| Formula | Symmetry | Method | net spin moment [μ_B/atom] |
|---|---|---|---|
| scandium iridium boride (ScIr3B4) | No. 176 | PBE | 0.0 |
| TlP6Cl | No. 7 | r2SCAN+rVV10 | 0.0 |
| barium scandium tantalum sulfide (Ba2ScTaS6) | No. 14 | PBE | 0.0 |
| intermetallic Zr3Nb6Ga | No. 123 | PBE | 0.0 |